According to r²SCAN, an O atom (bonded to 4 In; 2.87 Å from the defect) at an O vacancy (charge 0; the missing O was bonded to 2 In, 1 Ga and 1 Zn; nearest metals Zn at 1.6 Å, Ga at 1.7 Å, In at 2.4 Å, In at 2.6 Å and In at 3.5 Å) in amorphous In-Ga-Zn-O (In:Ga:Zn = 2:3:1) (remark: not checked against measurements; a learned potential made the glass; with the core hole its sign may differ) has an initial-state O 1s binding energy relative to the average for oxygen in the defect-free film of 0.22 eV and a defect-induced initial-state shift in the O 1s binding energy of the same atom of 0.06 eV.
At the r²SCAN level, an O atom (bonded to 3 Ga; 3.54 Å from the defect) at an O vacancy (charge +2; the missing O was bonded to 1 In and 2 Ga; nearest metals Ga at 1.7 Å, Ga at 2.3 Å, In at 2.5 Å, Ga at 3.0 Å and Ga at 3.2 Å) in amorphous indium gallium oxide with an atomic In:Ga ratio of 1:5 (remark: not checked against measurements; a learned potential made the glass; without the cell's charged background, about 0.2 eV higher per unit of positive charge; with the core hole its sign may differ) shows an initial-state O 1s binding energy relative to the average for oxygen in the defect-free film of 0.46 eV and a defect-induced initial-state shift in the O 1s binding energy of the same atom of 0.01 eV.
At the r²SCAN level, an O atom (bonded to 4 Zn; 3.07 Å from the defect) at an O vacancy holding one H (charge +1; as H on metal; the missing O was bonded to 1 Ga and 2 Zn; nearest metals Ga at 1.7 Å, Zn at 1.9 Å, Zn at 2.1 Å, Ga at 3.2 Å and Zn at 3.2 Å) in amorphous Ga-Zn oxide (Ga:Zn = 1:5) (remark: not checked against measurements; a learned potential made the glass; without the cell's charged background, about 0.2 eV higher per unit of positive charge; with the core hole its sign may differ) shows an initial-state O 1s binding energy relative to the average for oxygen in the defect-free film of 0.14 eV and a defect-induced initial-state shift in the O 1s binding energy of the same atom of 0.26 eV.
At the r²SCAN level, an O atom (bonded to 3 In and 1 Zn; 3.70 Å from the defect) at an O vacancy (charge 0; the missing O was bonded to 2 In and 2 Zn; nearest metals In at 1.5 Å, In at 2.0 Å, Zn at 2.5 Å, Zn at 2.9 Å and Zn at 3.0 Å) in amorphous indium zinc oxide with an atomic In:Zn ratio of 1:3 (remark: not checked against measurements; a learned potential made the glass; includes a lasting rearrangement of the glass; with the core hole its sign may differ) shows an initial-state O 1s binding energy relative to the average for oxygen in the defect-free film of -0.13 eV and a defect-induced initial-state shift in the O 1s binding energy of the same atom of -0.06 eV.
At the r²SCAN level, an O atom (bonded to 1 In, 1 Ga and 1 Zn; 3.21 Å from the defect) at an O vacancy with one H 3.4 Å away (charge -1; as H on metal; the missing O was bonded to 3 In and 1 Ga; the metals nearest to the vacant site are Ga at 1.5 Å, Zn at 1.9 Å, Ga at 2.2 Å, Zn at 3.2 Å and Ga at 3.3 Å) in glassy InGaZnO4 (remark: not checked against measurements; a learned potential made the glass; metals trap two of the electrons, and in HSE06 such forms are almost never as stable as charge +1; without the cell's charged background, about 0.2 eV higher per unit of positive charge; with the core hole its sign may differ) shows an initial-state O 1s binding energy relative to the average for oxygen in the defect-free film of -0.07 eV and a defect-induced initial-state shift in the O 1s binding energy of the same atom of -0.11 eV.
According to r²SCAN, an O atom (bonded to 2 In and 2 Ga; 2.68 Å from the defect) at an O vacancy holding two H (charge +2; as one H on metal and a hydroxyl; the missing O was bonded to 2 In and 2 Ga; nearest metals Ga at 1.7 Å, In at 2.3 Å, In at 2.4 Å, Ga at 2.6 Å and In at 3.5 Å) in amorphous In-Ga-Zn-O (In:Ga:Zn = 3:2:1) (remark: not checked against measurements; a learned potential made the glass; without the cell's charged background, about 0.2 eV higher per unit of positive charge; with the core hole its sign may differ) has an initial-state O 1s binding energy relative to the average for oxygen in the defect-free film of 0.46 eV and a defect-induced initial-state shift in the O 1s binding energy of the same atom of 0.10 eV.
According to r²SCAN, an O atom (neighbours Zn at 1.97 Å (which has 4 O), In at 2.14 Å (5 O), Zn at 2.20 Å (4 O), In at 2.29 Å (6 O)) in amorphous In-Ga-Zn oxide (In:Ga:Zn = 2:1:3) (defect-free, quenched sample 4) (remark: not checked against measurements; a learned potential made the glass) has an initial-state O 1s binding energy relative to the average for oxygen in the defect-free film of -0.30 eV.
At the r²SCAN level, an O atom (of a hydroxyl; neighbours Zn at 2.05 Å (which has 4 O), In at 2.21 Å (5 O), In at 2.26 Å (4 O); H at 0.975 Å; 0.97 Å from the defect) at interstitial H (charge -1; as a hydroxyl; nearest metals Zn at 2.5 Å, Zn at 2.6 Å, Zn at 2.6 Å, In at 2.7 Å and In at 2.8 Å) in amorphous indium zinc oxide with an atomic In:Zn ratio of 2:1 (remark: not checked against measurements; a learned potential made the glass; it may ionize in a larger cell; metals trap two of the electrons, and in HSE06 such forms are almost never as stable as charge +1; without the cell's charged background, about 0.2 eV higher per unit of positive charge; with the core hole its sign may differ) shows an initial-state O 1s binding energy relative to the average for oxygen in the defect-free film of 1.06 eV and a defect-induced initial-state shift in the O 1s binding energy of the same atom of 0.40 eV.
According to r²SCAN, an O atom (bonded to 1 In and 3 Zn; 2.81 Å from the defect) at interstitial H (charge +1; as a hydroxyl; nearest metals Zn at 2.4 Å, Zn at 2.4 Å, Zn at 2.4 Å, Zn at 2.6 Å and In at 2.7 Å) in amorphous In-Ga-Zn-O (In:Ga:Zn = 1:1:4) (remark: not checked against measurements; a learned potential made the glass; includes a lasting rearrangement of the glass; without the cell's charged background, about 0.2 eV higher per unit of positive charge; with the core hole its sign may differ) has an initial-state O 1s binding energy relative to the average for oxygen in the defect-free film of -0.15 eV and a defect-induced initial-state shift in the O 1s binding energy of the same atom of -0.14 eV.
According to r²SCAN, an O atom (bonded to 4 In; 2.72 Å from the defect) at an O vacancy holding one H (charge -1; as H on metal; the missing O was bonded to 4 In; nearest metals In at 2.0 Å, In at 2.3 Å, In at 2.3 Å, In at 2.3 Å and In at 3.6 Å) in amorphous indium gallium oxide with an atomic In:Ga ratio of 3:1 (remark: not checked against measurements; a learned potential made the glass; it may ionize in a larger cell; metals trap two of the electrons, and in HSE06 such forms are almost never as stable as charge +1; without the cell's charged background, about 0.2 eV higher per unit of positive charge; with the core hole its sign may differ) has an initial-state O 1s binding energy relative to the average for oxygen in the defect-free film of 0.58 eV and a defect-induced initial-state shift in the O 1s binding energy of the same atom of 0.29 eV.
At the r²SCAN level, an O atom (neighbours Zn at 2.07 Å (which has 3 O), Zn at 2.11 Å (5 O), Zn at 2.11 Å (4 O), Zn at 2.14 Å (4 O), In at 2.24 Å (6 O); 2.58 Å from the defect) at an O vacancy (charge 0; the missing O was bonded to 4 Zn; nearest metals Zn at 1.7 Å, Zn at 1.7 Å, Zn at 1.8 Å, Zn at 2.4 Å and Zn at 3.2 Å) in amorphous indium zinc oxide with an atomic In:Zn ratio of 1:5 (remark: not checked against measurements; a learned potential made the glass; with the core hole its sign may differ) shows an initial-state O 1s binding energy relative to the average for oxygen in the defect-free film of 0.05 eV and a defect-induced initial-state shift in the O 1s binding energy of the same atom of 0.28 eV.
At the r²SCAN level, an O atom (bonded to 3 In and 1 Zn; to 3 In without the defect; 2.70 Å from the defect) at an O vacancy (charge +2; the missing O was bonded to 2 In and 2 Zn; nearest metals Zn at 2.3 Å, In at 2.4 Å, In at 2.4 Å, Zn at 2.7 Å and In at 3.8 Å) in amorphous indium zinc oxide with an atomic In:Zn ratio of 5:1 (remark: not checked against measurements; a learned potential made the glass; without the cell's charged background, about 0.2 eV higher per unit of positive charge; with the core hole its sign may differ) shows an initial-state O 1s binding energy relative to the average for oxygen in the defect-free film of 0.39 eV and a defect-induced initial-state shift in the O 1s binding energy of the same atom of 0.87 eV.
At the r²SCAN level, an O atom (bonded to 2 Ga and 1 Zn; to 2 Ga and 2 Zn without the defect; 2.87 Å from the defect) at an O vacancy (charge +2; the missing O was bonded to 3 Ga; nearest metals Ga at 2.7 Å, Ga at 2.7 Å, Ga at 3.3 Å, Zn at 3.3 Å and Ga at 3.3 Å) in amorphous Ga-Zn oxide (Ga:Zn = 2:1) (remark: not checked against measurements; a learned potential made the glass; without the cell's charged background, about 0.2 eV higher per unit of positive charge; with the core hole its sign may differ) shows an initial-state O 1s binding energy relative to the average for oxygen in the defect-free film of -0.05 eV and a defect-induced initial-state shift in the O 1s binding energy of the same atom of -0.38 eV.
According to r²SCAN, an O atom (bonded to 3 In; 3.85 Å from the defect) at an O vacancy (charge 0; the missing O was bonded to 3 In; nearest metals In at 1.9 Å, In at 2.0 Å, In at 2.3 Å, In at 2.5 Å and In at 3.4 Å) in glassy In2O3 (remark: not checked against measurements; a learned potential made the glass; it may ionize in a larger cell; includes a lasting rearrangement of the glass; with the core hole its sign may differ) has an initial-state O 1s binding energy relative to the average for oxygen in the defect-free film of 0.12 eV and a defect-induced initial-state shift in the O 1s binding energy of the same atom of 0.15 eV.
At the r²SCAN level, an O atom (bonded to 2 In and 1 Ga; 1.89 Å from the defect) at interstitial H (charge +1; as a hydroxyl; nearest metals In at 2.5 Å, In at 2.7 Å, In at 2.7 Å, In at 2.8 Å and In at 2.9 Å) in amorphous In-Ga oxide (In:Ga = 2:1) (remark: not checked against measurements; a learned potential made the glass; without the cell's charged background, about 0.2 eV higher per unit of positive charge; with the core hole its sign may differ) shows an initial-state O 1s binding energy relative to the average for oxygen in the defect-free film of 0.15 eV and a defect-induced initial-state shift in the O 1s binding energy of the same atom of 0.36 eV.
At the r²SCAN level, an O atom (bonded to 3 In and 1 Ga; 2.41 Å from the defect) at an O vacancy holding one H (charge +1; as H on metal; the missing O was bonded to 2 In and 1 Ga; nearest metals In at 1.8 Å, In at 2.2 Å, Ga at 2.8 Å, In at 3.2 Å and In at 3.6 Å) in amorphous In-Ga-Zn oxide (In:Ga:Zn = 10:1:1) (remark: not checked against measurements; a learned potential made the glass; without the cell's charged background, about 0.2 eV higher per unit of positive charge; with the core hole its sign may differ) shows an initial-state O 1s binding energy relative to the average for oxygen in the defect-free film of 0.59 eV and a defect-induced initial-state shift in the O 1s binding energy of the same atom of 0.31 eV.
At the r²SCAN level, an O atom (bonded to 2 In and 2 Zn; 2.86 Å from the defect) at an O vacancy with one H 3.6 Å away (charge -1; as H on metal; the missing O was bonded to 2 In and 1 Zn; the metals nearest to the vacant site are In at 1.6 Å, In at 2.1 Å, In at 2.2 Å, Zn at 2.6 Å and Zn at 3.1 Å) in amorphous In-Ga-Zn-O (In:Ga:Zn = 3:1:1) (remark: not checked against measurements; a learned potential made the glass; it may ionize in a larger cell; metals trap two of the electrons, and in HSE06 such forms are almost never as stable as charge +1; without the cell's charged background, about 0.2 eV higher per unit of positive charge; with the core hole its sign may differ) shows an initial-state O 1s binding energy relative to the average for oxygen in the defect-free film of 0.63 eV and a defect-induced initial-state shift in the O 1s binding energy of the same atom of 0.10 eV.
At the r²SCAN level, an O atom (bonded to 3 Ga; 1.62 Å from the defect) at interstitial H (charge -1; as a hydroxyl; nearest metals Zn at 2.4 Å, Ga at 2.4 Å, Ga at 2.4 Å, Ga at 2.5 Å and Ga at 2.7 Å) in amorphous In-Ga-Zn oxide (In:Ga:Zn = 1:4:1) (remark: not checked against measurements; a learned potential made the glass; metals trap two of the electrons, and in HSE06 such forms are almost never as stable as charge +1; includes a lasting rearrangement of the glass; without the cell's charged background, about 0.2 eV higher per unit of positive charge; with the core hole its sign may differ) shows an initial-state O 1s binding energy relative to the average for oxygen in the defect-free film of 0.59 eV and a defect-induced initial-state shift in the O 1s binding energy of the same atom of 0.29 eV.
According to r²SCAN, an O atom (bonded to 4 In; to 2 In and 1 Ga without the defect; 3.09 Å from the defect) at an O vacancy holding one H (charge -1; as H on metal; the missing O was bonded to 1 In and 2 Ga; nearest metals Ga at 2.0 Å, Ga at 2.2 Å, In at 2.3 Å, In at 2.8 Å and In at 3.5 Å) in amorphous In-Ga oxide (In:Ga = 1:1) (remark: not checked against measurements; a learned potential made the glass; metals trap two of the electrons, and in HSE06 such forms are almost never as stable as charge +1; includes a lasting rearrangement of the glass; without the cell's charged background, about 0.2 eV higher per unit of positive charge; with the core hole its sign may differ) has an initial-state O 1s binding energy relative to the average for oxygen in the defect-free film of -0.30 eV and a defect-induced initial-state shift in the O 1s binding energy of the same atom of -0.04 eV.
According to r²SCAN, an O atom (bonded to 1 In, 1 Ga and 1 Zn; 3.94 Å from the defect) at interstitial H (charge +1; as a hydroxyl; nearest metals Ga at 2.4 Å, Ga at 2.5 Å, Zn at 2.9 Å, In at 3.1 Å and Ga at 3.2 Å) in amorphous In-Ga-Zn-O (In:Ga:Zn = 1:2:1) (remark: not checked against measurements; a learned potential made the glass; without the cell's charged background, about 0.2 eV higher per unit of positive charge; with the core hole its sign may differ) has an initial-state O 1s binding energy relative to the average for oxygen in the defect-free film of -0.38 eV and a defect-induced initial-state shift in the O 1s binding energy of the same atom of 0.02 eV.
According to r²SCAN, an O atom (bonded to 4 Zn; 3.34 Å from the defect) at interstitial H (charge +1; as a hydroxyl; nearest metals Zn at 2.5 Å, Ga at 2.7 Å, In at 2.8 Å, Zn at 3.0 Å and Zn at 3.1 Å) in amorphous In-Ga-Zn-O (In:Ga:Zn = 1:3:6) (remark: not checked against measurements; a learned potential made the glass; without the cell's charged background, about 0.2 eV higher per unit of positive charge; with the core hole its sign may differ) has an initial-state O 1s binding energy relative to the average for oxygen in the defect-free film of 0.36 eV and a defect-induced initial-state shift in the O 1s binding energy of the same atom of 0.09 eV.
At the r²SCAN level, an O atom (bonded to 2 Ga and 2 Zn; 2.82 Å from the defect) at an O vacancy with one H 3.1 Å away (charge -1; as H on metal; the missing O was bonded to 1 Ga and 2 Zn; the metals nearest to the vacant site are Zn at 1.6 Å, Ga at 1.6 Å, Zn at 2.2 Å, Zn at 2.6 Å and In at 3.3 Å) in amorphous In-Ga-Zn-O (In:Ga:Zn = 2:1:1) (remark: not checked against measurements; a learned potential made the glass; the structure isn't a minimum in HSE06; it may ionize in a larger cell; metals trap two of the electrons, and in HSE06 such forms are almost never as stable as charge +1; without the cell's charged background, about 0.2 eV higher per unit of positive charge; with the core hole its sign may differ) shows an initial-state O 1s binding energy relative to the average for oxygen in the defect-free film of 0.92 eV and a defect-induced initial-state shift in the O 1s binding energy of the same atom of -0.04 eV.
According to r²SCAN, an O atom (bonded to 3 In; 2.58 Å from the defect) at interstitial H (charge +1; as a hydroxyl; nearest metals Zn at 2.4 Å, Ga at 2.5 Å, In at 2.7 Å, In at 2.7 Å and In at 3.0 Å) in amorphous In-Ga-Zn-O (In:Ga:Zn = 5:1:6) (remark: not checked against measurements; a learned potential made the glass; includes a lasting rearrangement of the glass; without the cell's charged background, about 0.2 eV higher per unit of positive charge; with the core hole its sign may differ) has an initial-state O 1s binding energy relative to the average for oxygen in the defect-free film of -0.40 eV and a defect-induced initial-state shift in the O 1s binding energy of the same atom of 0.01 eV.
At the r²SCAN level, an O atom (bonded to 1 In and 2 Ga; to 2 In and 2 Ga without the defect; 3.87 Å from the defect) at an O vacancy (charge +2; the missing O was bonded to 2 In and 1 Ga; nearest metals Ga at 2.2 Å, In at 2.3 Å, In at 2.4 Å, Zn at 3.0 Å and In at 3.0 Å) in amorphous In-Ga-Zn oxide (In:Ga:Zn = 4:1:1) (remark: not checked against measurements; a learned potential made the glass; includes a lasting rearrangement of the glass; without the cell's charged background, about 0.2 eV higher per unit of positive charge; with the core hole its sign may differ) shows an initial-state O 1s binding energy relative to the average for oxygen in the defect-free film of 0.40 eV and a defect-induced initial-state shift in the O 1s binding energy of the same atom of 0.56 eV.